First-principles data

The (110) surface plane of cubic Cs2 F6 Si1 (Fm-3m, #225) (6.3 Å film) was studied in HSE06@PBE, where its ionization potential equals 9.47 eV. Within HSE06@PBE, the (010) surface plane of monoclinic NaOH (P2_1/m, #11) (15.2 Å film) is found to have a theoretical lowest direct band-gap energy E_dir of 4.260 eV. A slab cut parallel to the (10-10) plane of Cr1 Te1 (about 10 Å thick) was studied in LDA (VWN), where its near-Fermi-level density of states (DOS, window half-width ≈ 0.2 eV) equals 0.655 states/eV per atom, its DOS spin polarization near EF equals 36.09 % and its largest on-site spin moment equals 3.384 Bohr magnetons. orthorhombic Ni1 Ru3 (Cmc2_1, #36) was studied in MACE-MPA-0 (machine-learned potential), where its bulk elastic modulus equals 303 GPa. ZrTiO4 (Pnc2) was studied in DFT-PBEsol, where its cell length a equals 5.007 angstrom, its unit cell dimension b equals 4.815 angstrom and its c lattice constant equals 5.592 angstrom. The (100) surface plane of TiSi2-type TiGe2 (5.0 Å film) was studied in DFT-PBEsol, where its E_surf equals 1.65 J m-2. Within SevenNet-l3i5 (machine-learned potential), rhombohedral Ge1 N2 Zn1 (R3m, #160) is found to have a single-crystal elastic constant C44 of 66.72 GPa. Experimentally, bulk GeO2 (hexagonal, quartz type, P3121) has a band gap of 6.6 eV. The (0001) surface of alpha-quartz GeO2 (P3221) (15.2 Å film) was studied in HSE06@PBE, where its theoretical lowest direct band-gap energy E_dir equals 5.430 eV. FeSc2S4 (Fd-3m) was studied in DFT-PBE (remark: doubtful), where its near-Fermi-level density of states (DOS, window half-width ≈ 0.4 eV) equals 0.449 states/eV per atom and its DOS spin polarization near EF equals -96.90 %. The (101) surface of TaP4 (P4/mmm) (10.8 Å film) was studied in DFT-PBEsol, where its near-Fermi-level density of states (DOS, window half-width ≈ 0.2 eV) equals 0.453 states/eV per atom. A (10-10) film of CrGeTe2 (about 11 Å thick (on the ordered crystal's own axes), with S for the outermost Te) was studied in DFT-PBEsol, where its WF equals 4.65 eV. Within PET-OMat-S (machine-learned potential), tetragonal Mo1 Si4 W1 (P4/mmm, #123) is found to have an E_f of -0.41 eV/atom. The (11-20) surface plane of rhombohedral Al2 As1 P1 (R3m, #160) (9.9 Å film) was studied in DFT (LDA), where its conduction band minimum below the vacuum level equals 4.72 eV. A 2D sheet of tetragonal Br1 Fe2 P1 (P4mm, #99) (4 layers) was studied in DFT (LDA) (remark: doubtful), where its WF equals 4.25 eV. Within PET-OMat-S (machine-learned potential), rhombohedral C4 Hf3 Nb1 (R-3m, #166) is found to have a Voigt–Reuss–Hill shear modulus of 174.4 GPa, a Hill-averaged Young's modulus of 422.1 GPa, a single-crystal elastic constant C11 of 469.1 GPa, a single-crystal elastic constant C12 of 121.8 GPa, a single-crystal elastic constant C13 of 139.4 GPa and a single-crystal elastic constant C33 of 447.9 GPa. In the lab, Mg (hcp, P63/mmc) shows a vacancy formation energy of 0.79 eV. A neutral Mg vacancy in hcp Mg (P63/mmc) (36-atom cell, from the pure elements) was studied in DFT-r2SCAN (remark: doubtful), where its ΔEf equals 0.98 eV.